formula & system & theory & Hirshfeld charge q(Si) [e] & Hirshfeld charge q(H) [e] & Hirshfeld charge q(F) [e] & Hirshfeld charge q(Cl) [e] & Hirshfeld charge q(I) [e] & unpaired spin population on silicon from Hirshfeld analysis \\
\hline
gaseous SiHFClI⁻ & doublet, anion of: chlorofluoroiodosilane & ωB97X-D3(BJ) & 0.14 & -0.11 & -0.25 & -0.33 & -0.45 & 0.53 \\